Calculated properties

When an O atom (neighbours Ga at 1.85 Å (which has 4 O), Zn at 2.01 Å (4 O), Zn at 2.07 Å (5 O); 3.06 Å from the defect) at an O vacancy holding one H (charge 0; as H on metal; the missing O was bonded to 1 In, 1 Ga and 1 Zn; nearest metals Zn at 2.3 Å, Ga at 2.4 Å, In at 2.6 Å, Ga at 2.9 Å and Zn at 3.1 Å) in amorphous indium gallium zinc oxide with an atomic ratio of In:Ga:Zn = 1:4:1 is calculated with r²SCAN (remark: not checked against measurements; a learned potential made the glass; this form is never the stable one in HSE06), the one-third of the trace of the ¹⁷O hyperfine tensor is -100 MHz, the principal ¹⁷O HFCC (smallest in magnitude) is -81.0 MHz, the ¹⁷O hyperfine principal value (intermediate in magnitude) is -81.0 MHz and the largest-magnitude principal value of the ¹⁷O hyperfine tensor is -139 MHz. When an O atom (neighbours In at 2.05 Å (which has 3 O), In at 2.10 Å (6 O), In at 2.19 Å (6 O); 3.58 Å from the defect) at an O vacancy with one H 2.7 Å away (charge 0; as H on metal; the missing O was bonded to 2 In and 2 Zn; the metals nearest to the vacant site are In at 2.0 Å, Zn at 2.0 Å, In at 2.2 Å, Zn at 2.7 Å and Ga at 3.6 Å) in amorphous indium gallium zinc oxide with an atomic ratio of In:Ga:Zn = 5:1:6 is calculated with HSE06 on r²SCAN geometries (remark: not checked against measurements; a learned potential made the glass; this form is never the stable one in HSE06), the one-third of the trace of the ¹⁷O hyperfine tensor is -36.6 MHz, the principal ¹⁷O HFCC (smallest in magnitude) is -23.3 MHz, the ¹⁷O hyperfine principal value (intermediate in magnitude) is -23.9 MHz and the largest-magnitude principal value of the ¹⁷O hyperfine tensor is -62.6 MHz. We ran LAK on r²SCAN geometries on an O atom (neighbours Ga at 1.79 Å (which has 3 O), Ga at 2.07 Å (5 O), In at 2.13 Å (4 O); 2.61 Å from the defect) at an O vacancy with one H 3.9 Å away (charge 0; as H on metal; the missing O was bonded to 1 In and 2 Ga; the metals nearest to the vacant site are Ga at 1.8 Å, In at 1.8 Å, Ga at 2.3 Å, In at 3.3 Å and Ga at 3.5 Å) in amorphous In-Ga-O with In:Ga = 1:5 (remark: not checked against measurements; a learned potential made the glass; this form is never the stable one in HSE06) and found that its one-third of the trace of the ¹⁷O hyperfine tensor is -22.8 MHz, its principal ¹⁷O HFCC (smallest in magnitude) is -9.6 MHz, its ¹⁷O hyperfine principal value (intermediate in magnitude) is -10.0 MHz and its largest-magnitude principal value of the ¹⁷O hyperfine tensor is -48.9 MHz. When an O atom (neighbours Ga at 1.79 Å (which has 3 O), Zn at 2.03 Å (4 O), In at 2.14 Å (3 O); 2.65 Å from the defect) at an O vacancy holding one H (charge 0; as H on metal; the missing O was bonded to 2 Ga and 1 Zn; nearest metals Ga at 1.8 Å, Ga at 1.8 Å, In at 3.0 Å, Zn at 3.1 Å and Zn at 4.0 Å) in amorphous InGaZnO4 of low density (5.24 g/cm³) is calculated with r²SCAN (remark: not checked against measurements; a learned potential made the glass; this form is never the stable one in HSE06), the one-third of the trace of the ¹⁷O hyperfine tensor is -46.9 MHz, the principal ¹⁷O HFCC (smallest in magnitude) is -36.4 MHz, the ¹⁷O hyperfine principal value (intermediate in magnitude) is -37.0 MHz and the largest-magnitude principal value of the ¹⁷O hyperfine tensor is -67.4 MHz. When an O atom (neighbours Zn at 2.00 Å (which has 4 O), Zn at 2.02 Å (4 O), In at 2.20 Å (5 O), Zn at 2.20 Å (5 O); 3.04 Å from the defect) at an O vacancy holding one H (charge 0; as H on metal; the missing O was bonded to 1 In and 3 Zn; nearest metals Zn at 1.6 Å, In at 2.1 Å, Zn at 2.1 Å, Zn at 2.1 Å and Zn at 3.1 Å) in amorphous In-Zn-O with In:Zn = 1:3 is calculated with r²SCAN (remark: not checked against measurements; a learned potential made the glass; it may ionize in a larger cell; this form is never the stable one in HSE06), the one-third of the trace of the ¹⁷O hyperfine tensor is -51.0 MHz, the principal ¹⁷O HFCC (smallest in magnitude) is -39.5 MHz, the ¹⁷O hyperfine principal value (intermediate in magnitude) is -39.8 MHz and the largest-magnitude principal value of the ¹⁷O hyperfine tensor is -73.8 MHz. When an O atom (neighbours Ga at 1.93 Å (which has 5 O), In at 2.11 Å (5 O), Ga at 2.15 Å (5 O); 2.47 Å from the defect) at an O vacancy with one H 4.2 Å away (charge 0; as H on metal; the missing O was bonded to 2 In and 1 Ga; the metals nearest to the vacant site are Ga at 1.9 Å, Zn at 1.9 Å, Zn at 2.3 Å, In at 3.1 Å and Ga at 3.8 Å) in amorphous In-Ga-Zn oxide (In:Ga:Zn = 1:3:2) is calculated with r²SCAN (remark: not checked against measurements; a learned potential made the glass; this form is never the stable one in HSE06), the one-third of the trace of the ¹⁷O hyperfine tensor is -26.3 MHz, the principal ¹⁷O HFCC (smallest in magnitude) is -20.3 MHz, the ¹⁷O hyperfine principal value (intermediate in magnitude) is -20.6 MHz and the largest-magnitude principal value of the ¹⁷O hyperfine tensor is -37.8 MHz. When an O atom (neighbours Ga at 1.87 Å (which has 5 O), Ga at 1.91 Å (3 O), Zn at 1.98 Å (4 O); 2.33 Å from the defect) at an O vacancy holding one H (charge 0; as H on metal; the missing O was bonded to 2 Ga and 2 Zn; nearest metals Ga at 1.7 Å, Ga at 1.9 Å, Zn at 2.2 Å, Zn at 2.4 Å and Zn at 3.5 Å) in amorphous Ga-Zn-O with Ga:Zn = 1:1 is calculated with r²SCAN (remark: not checked against measurements; a learned potential made the glass; this form is never the stable one in HSE06), the one-third of the trace of the ¹⁷O hyperfine tensor is -43.1 MHz, the principal ¹⁷O HFCC (smallest in magnitude) is -32.4 MHz, the ¹⁷O hyperfine principal value (intermediate in magnitude) is -32.6 MHz and the largest-magnitude principal value of the ¹⁷O hyperfine tensor is -64.5 MHz. When an O atom (neighbours Zn at 1.89 Å (which has 3 O), Zn at 1.99 Å (4 O), In at 2.22 Å (4 O), In at 2.35 Å (6 O); 2.11 Å from the defect) at an O vacancy with one H 3.6 Å away (charge 0; as H on metal; the missing O was bonded to 2 In and 2 Zn; the metals nearest to the vacant site are In at 1.9 Å, In at 2.2 Å, Zn at 2.3 Å, Zn at 2.5 Å and In at 3.5 Å) in amorphous indium gallium zinc oxide with an atomic ratio of In:Ga:Zn = 1:1:4 is calculated with r²SCAN (remark: not checked against measurements; a learned potential made the glass; it may ionize in a larger cell; this form is never the stable one in HSE06), the one-third of the trace of the ¹⁷O hyperfine tensor is -40.7 MHz, the principal ¹⁷O HFCC (smallest in magnitude) is -28.7 MHz, the ¹⁷O hyperfine principal value (intermediate in magnitude) is -28.8 MHz and the largest-magnitude principal value of the ¹⁷O hyperfine tensor is -64.6 MHz. When an O atom (neighbours Ga at 1.86 Å (which has 4 O), Ga at 1.88 Å (3 O), Ga at 1.95 Å (5 O); 2.89 Å from the defect) at an O vacancy holding one H (charge 0; as H on metal; the missing O was bonded to 3 Ga; nearest metals Ga at 1.7 Å, Ga at 2.5 Å, Ga at 2.7 Å, Ga at 3.2 Å and Ga at 3.7 Å) in amorphous Ga2O3 is calculated with LAK on r²SCAN geometries (remark: not checked against measurements; a learned potential made the glass; this form is never the stable one in HSE06), the one-third of the trace of the ¹⁷O hyperfine tensor is -80.1 MHz, the principal ¹⁷O HFCC (smallest in magnitude) is -70.1 MHz, the ¹⁷O hyperfine principal value (intermediate in magnitude) is -70.6 MHz and the largest-magnitude principal value of the ¹⁷O hyperfine tensor is -99.6 MHz. When an O atom (neighbours Ga at 1.81 Å (which has 3 O), Ga at 1.96 Å (4 O), Zn at 2.11 Å (6 O); 2.78 Å from the defect) at an O vacancy (charge +1; the missing O was bonded to 3 Ga; nearest metals Ga at 1.5 Å, Ga at 1.7 Å, Ga at 3.0 Å, Ga at 3.2 Å and Ga at 3.6 Å) in amorphous Ga-Zn oxide (Ga:Zn = 5:1) is calculated with r²SCAN (remark: not checked against measurements; a learned potential made the glass; this form is never the stable one in HSE06), the one-third of the trace of the ¹⁷O hyperfine tensor is -39.4 MHz, the principal ¹⁷O HFCC (smallest in magnitude) is -27.1 MHz, the ¹⁷O hyperfine principal value (intermediate in magnitude) is -27.8 MHz and the largest-magnitude principal value of the ¹⁷O hyperfine tensor is -63.3 MHz. When an O atom (neighbours Ga at 1.83 Å (which has 4 O), In at 2.03 Å (4 O), In at 2.14 Å (6 O); 4.2 Å from the defect) at an O vacancy holding one H (charge 0; as H on metal; the missing O was bonded to 1 In and 2 Zn; nearest metals Zn at 1.7 Å, Zn at 2.0 Å, In at 2.3 Å, Zn at 3.0 Å and Zn at 3.1 Å) in amorphous indium gallium zinc oxide with an atomic ratio of In:Ga:Zn = 1:1:2 is calculated with HSE06 on r²SCAN geometries (remark: not checked against measurements; a learned potential made the glass; this form is never the stable one in HSE06), the one-third of the trace of the ¹⁷O hyperfine tensor is -37.3 MHz, the principal ¹⁷O HFCC (smallest in magnitude) is -25.6 MHz, the ¹⁷O hyperfine principal value (intermediate in magnitude) is -26.0 MHz and the largest-magnitude principal value of the ¹⁷O hyperfine tensor is -60.4 MHz. When an O atom (neighbours Ga at 1.84 Å (which has 4 O), Ga at 1.87 Å (4 O), Zn at 1.99 Å (3 O); 3.4 Å from the defect) at an O vacancy (charge +1; the missing O was bonded to 2 Ga and 2 Zn; nearest metals Zn at 1.8 Å, Zn at 1.8 Å, Ga at 2.1 Å, Ga at 2.4 Å and Ga at 3.5 Å) in amorphous Ga-Zn oxide (Ga:Zn = 2:1) is calculated with HSE06 on r²SCAN geometries (remark: not checked against measurements; a learned potential made the glass; this form is never the stable one in HSE06), the one-third of the trace of the ¹⁷O hyperfine tensor is -47.4 MHz, the principal ¹⁷O HFCC (smallest in magnitude) is -40.1 MHz, the ¹⁷O hyperfine principal value (intermediate in magnitude) is -40.4 MHz and the largest-magnitude principal value of the ¹⁷O hyperfine tensor is -61.7 MHz. When an O atom (neighbours Ga at 1.84 Å (which has 3 O), In at 2.10 Å (6 O), In at 2.17 Å (5 O); 3.07 Å from the defect) at an O vacancy with one H 2.9 Å away (charge 0; as H on metal; the missing O was bonded to 2 In, 1 Ga and 1 Zn; the metals nearest to the vacant site are Ga at 1.6 Å, In at 2.2 Å, In at 2.3 Å, Zn at 2.4 Å and Ga at 3.2 Å) in amorphous indium gallium zinc oxide with an atomic ratio of In:Ga:Zn = 3:1:1 is calculated with LAK on r²SCAN geometries (remark: not checked against measurements; a learned potential made the glass; the structure isn't a minimum in HSE06; it may ionize in a larger cell; this form is never the stable one in HSE06), the one-third of the trace of the ¹⁷O hyperfine tensor is -43.6 MHz, the principal ¹⁷O HFCC (smallest in magnitude) is -33.3 MHz, the ¹⁷O hyperfine principal value (intermediate in magnitude) is -33.5 MHz and the largest-magnitude principal value of the ¹⁷O hyperfine tensor is -64.0 MHz. We ran HSE06 on r²SCAN geometries on an O atom (neighbours Zn at 1.85 Å (which has 3 O), Zn at 1.98 Å (5 O), In at 2.17 Å (4 O); 2.78 Å from the defect) at an O vacancy holding one H (charge 0; as H on metal; the missing O was bonded to 1 In, 1 Ga and 2 Zn; nearest metals Ga at 1.9 Å, Zn at 2.0 Å, Zn at 2.3 Å, In at 2.8 Å and Ga at 3.6 Å) in amorphous indium gallium zinc oxide with an atomic ratio of In:Ga:Zn = 1:3:6 (remark: not checked against measurements; a learned potential made the glass; it may ionize in a larger cell; this form is never the stable one in HSE06) and found that its one-third of the trace of the ¹⁷O hyperfine tensor is -74.9 MHz, its principal ¹⁷O HFCC (smallest in magnitude) is -63.9 MHz, its ¹⁷O hyperfine principal value (intermediate in magnitude) is -64.2 MHz and its largest-magnitude principal value of the ¹⁷O hyperfine tensor is -96.4 MHz. We ran r²SCAN on an O atom (neighbours In at 2.04 Å (which has 3 O), In at 2.07 Å (5 O), In at 2.10 Å (6 O); 2.98 Å from the defect) at an O vacancy with one H 3.2 Å away (charge 0; as H on metal; the missing O was bonded to 1 In and 2 Ga; the metals nearest to the vacant site are In at 1.6 Å, Ga at 2.0 Å, Ga at 2.7 Å, Ga at 3.5 Å and In at 3.7 Å) in amorphous In-Ga-O with In:Ga = 1:1 (remark: not checked against measurements; a learned potential made the glass; this form is never the stable one in HSE06) and found that its one-third of the trace of the ¹⁷O hyperfine tensor is -38.1 MHz, its principal ¹⁷O HFCC (smallest in magnitude) is -25.4 MHz, its ¹⁷O hyperfine principal value (intermediate in magnitude) is -25.9 MHz and its largest-magnitude principal value of the ¹⁷O hyperfine tensor is -63.0 MHz. When an O atom (neighbours Ga at 1.84 Å (which has 3 O), Ga at 1.88 Å (5 O), Zn at 2.01 Å (4 O), Zn at 2.49 Å (5 O); 4.88 Å from the defect) at an O vacancy holding one H (charge 0; as H on metal; the missing O was bonded to 1 In and 2 Ga; nearest metals Ga at 1.8 Å, Ga at 2.3 Å, Ga at 3.1 Å, In at 3.4 Å and Ga at 3.5 Å) in amorphous indium gallium zinc oxide with an atomic ratio of In:Ga:Zn = 1:2:1 is calculated with r²SCAN (remark: not checked against measurements; a learned potential made the glass; this form is never the stable one in HSE06), the one-third of the trace of the ¹⁷O hyperfine tensor is -81.0 MHz, the principal ¹⁷O HFCC (smallest in magnitude) is -66.0 MHz, the ¹⁷O hyperfine principal value (intermediate in magnitude) is -67.0 MHz and the largest-magnitude principal value of the ¹⁷O hyperfine tensor is -111 MHz. When an O atom (neighbours Ga at 1.84 Å (which has 4 O), Ga at 1.92 Å (5 O), In at 2.09 Å (3 O); 3.46 Å from the defect) at an O vacancy holding one H (charge 0; as H on metal; the missing O was bonded to 2 In and 1 Ga; nearest metals In at 1.7 Å, Ga at 2.0 Å, In at 2.2 Å, Zn at 3.8 Å and In at 3.9 Å) in amorphous In-Ga-Zn oxide (In:Ga:Zn = 2:1:1) is calculated with r²SCAN (remark: not checked against measurements; a learned potential made the glass; it may ionize in a larger cell; this form is never the stable one in HSE06), the one-third of the trace of the ¹⁷O hyperfine tensor is -38.0 MHz, the principal ¹⁷O HFCC (smallest in magnitude) is -28.5 MHz, the ¹⁷O hyperfine principal value (intermediate in magnitude) is -28.6 MHz and the largest-magnitude principal value of the ¹⁷O hyperfine tensor is -56.9 MHz. When an O atom (neighbours Ga at 1.86 Å (which has 4 O), Ga at 1.88 Å (4 O), Ga at 1.89 Å (3 O); 3.09 Å from the defect) at an O vacancy with one H 3.6 Å away (charge 0; as H on metal; the missing O was bonded to 3 In and 1 Ga; the metals nearest to the vacant site are Zn at 1.7 Å, Ga at 1.8 Å, In at 2.5 Å, Zn at 2.9 Å and Zn at 3.5 Å) in amorphous indium gallium zinc oxide with an atomic ratio of In:Ga:Zn = 3:1:2 is calculated with LAK on r²SCAN geometries (remark: not checked against measurements; a learned potential made the glass; this form is never the stable one in HSE06), the one-third of the trace of the ¹⁷O hyperfine tensor is -65.9 MHz, the principal ¹⁷O HFCC (smallest in magnitude) is -56.8 MHz, the ¹⁷O hyperfine principal value (intermediate in magnitude) is -56.9 MHz and the largest-magnitude principal value of the ¹⁷O hyperfine tensor is -83.9 MHz. When an O atom (neighbours Ga at 2.03 Å (which has 5 O), In at 2.07 Å (4 O), In at 2.10 Å (5 O), In at 2.29 Å (6 O); 3.58 Å from the defect) at an O vacancy holding one H (charge 0; as H on metal; the missing O was bonded to 4 In; nearest metals In at 1.9 Å, In at 2.0 Å, In at 2.5 Å, In at 2.9 Å and In at 4.1 Å) in amorphous indium gallium zinc oxide with an atomic ratio of In:Ga:Zn = 10:1:1 is calculated with r²SCAN (remark: not checked against measurements; a learned potential made the glass; it may ionize in a larger cell; this form is never the stable one in HSE06), the one-third of the trace of the ¹⁷O hyperfine tensor is -36.5 MHz, the principal ¹⁷O HFCC (smallest in magnitude) is -28.1 MHz, the ¹⁷O hyperfine principal value (intermediate in magnitude) is -28.4 MHz and the largest-magnitude principal value of the ¹⁷O hyperfine tensor is -53.0 MHz. When an O atom (neighbours In at 2.10 Å (which has 4 O), Zn at 2.13 Å (5 O), In at 2.27 Å (6 O), In at 2.29 Å (4 O); 3.31 Å from the defect) at an O vacancy with one H 3.5 Å away (charge 0; as H on metal; the missing O was bonded to 2 In, 1 Ga and 1 Zn; the metals nearest to the vacant site are Zn at 1.9 Å, In at 1.9 Å, Zn at 2.7 Å, In at 2.7 Å and In at 3.5 Å) in amorphous indium gallium zinc oxide with an atomic ratio of In:Ga:Zn = 4:1:1 is calculated with LAK on r²SCAN geometries (remark: not checked against measurements; a learned potential made the glass; it may ionize in a larger cell; this form is never the stable one in HSE06), the one-third of the trace of the ¹⁷O hyperfine tensor is -64.4 MHz, the principal ¹⁷O HFCC (smallest in magnitude) is -55.0 MHz, the ¹⁷O hyperfine principal value (intermediate in magnitude) is -55.3 MHz and the largest-magnitude principal value of the ¹⁷O hyperfine tensor is -83.0 MHz.